## BaPtSi in P213
r²SCAN results
density: 8.04 g/cm³
energy above competing phases: -170 meV/atom
cohesive energy: 5.21 eV/atom
states at Fermi level: 0.21 per eV per atom

## Mo3CoB3 in Cmcm, orthorhombic
r²SCAN results
energy of formation: -0.5 eV per atom

## LuO(IO3) in C2/m, monoclinic
HSE06 results
calculated least direct gap: 4.16 eV
density: 6.93 g/cm³
energy above competing phases: 33 meV/atom

## BaZrTe3 in Cmcm, orthorhombic
r2SCAN+rVV10 results
density: 6.04 g/cm³
cohesive energy: 4.60 eV/atom
states at Fermi level: 0.02 per eV per atom

## Ca2Fe2RuO8 in C2, monoclinic
r²SCAN results
volume: 12 Å³ per atom

## BaGaPbH in P3m1
r²SCAN results
density: 6.83 g/cm³
energy above competing phases: 25 meV/atom
states at Fermi level: 0.00 per eV per atom

## Li2CrTiO4 in Imma
r2SCAN+rVV10 results
net moment: 0.2 μB per atom

## anti-CdI2-type dititanium monoxide in P-3m1, trigonal
r²SCAN results
volume: 12 Å³ per atom